Computed values

We ran DFT-PBEsol on MgCd3Zn4O8 (Pm) and found that its minimum distance from O to its nearest neighbors is 1.945 Å and its longest O bond length in the first coordination shell is 2.216 Å.